Calculated properties

formula & symmetry & functional & result \\
\hline
SnSiO4 & C2, No. 5 & DFT-PBEsol & average distance between Si and its 4 nearest neighbours 1.623 angstrom \\
Si2GeN4 & P2_1/m, No. 11 & DFT-PBEsol & average distance between Si and its 4 nearest neighbours 1.743 angstrom; average distance between Ge and its 4 nearest neighbours 1.831 angstrom \\